DFT results

Crystal, Space group, System, Theory, Remark, Result, expt.
LaPrF6, "P321, #150", -, DFT-HSE06, 4f levels left out, calculated band gap 9.81 eV, -
Tl2Mg12Cd4InAlSe18, "Pm, #6", -, DFT-r2SCAN, -, formation energy ΔEcp relative to the most competing phases 47 meV atom⁻¹; E_coh 3.26 eV atom⁻¹, -
Mn2FeAu2, "I4/mmm, #139", (001) facet, DFT-r2SCAN, -, surface energy σ 1.21 J/m², -
Sc2WB3, Cmcm, (130) surface, DFT-r2SCAN, -, surface energy σ 2.02 J/m², -
La4V3O12(PO4), "P1, #1", (010) facet, DFT-r2SCAN, -, surface energy σ 0.63 J/m², -
Ba11Bi4Te5, Cc, (010) surface, r2SCAN+rVV10, -, surface energy σ 0.62 J/m², -
RbCu9HgMnSb4S13, "C2, #5", -, DFT-HSE06, -, calculated band gap 1.85 eV, -
1T-Sc2CCl2, -, H in an interstitial position, "the study of a defect (r2SCAN+rVV10, against HSE06's band edges)", -, defect formation energy at mid-gap under the most favorable growth conditions 0.31 eV, -
Sc3V2Si3, "P63/mcm, #193", -, DFT-r2SCAN, -, magnetic moment per atom 0.00 μ_B/atom, -
Pb3Ti2SnO12, P-1, -, G₀W₀@r2SCAN, -, one-shot GW band gap 2.41 eV, -
MnGa3Nb11WO36, P1, -, DFT-r2SCAN, -, D_calc 5.53 g cm⁻³; formation energy ΔEcp relative to the most competing phases 75 meV atom⁻¹; E_coh 6.34 eV atom⁻¹, -
cubic double perovskite Sr2FeMoO6, -, -, DFT-r2SCAN, -, E_form -2.59 eV atom⁻¹, -
MnO2, Pa-3, -, DFT-r2SCAN, -, bulk modulus B0 274 GPa, "MnO2 (pyrolusite, P42/mnm): bulk modulus 260 GPa (isothermal)"
LuNi, "Cmcm, #63", "(150) facet, spin-restricted", DFT-r2SCAN, -, surface energy σ 1.42 J/m², -
Cs2TiO3, Cmcm, -, DFT-r2SCAN, -, E_form -2.60 eV atom⁻¹, -
CaNiO2, "R-3m, #166", -, r2SCAN+U, -, magnetic moment per atom 0.00 μ_B/atom, -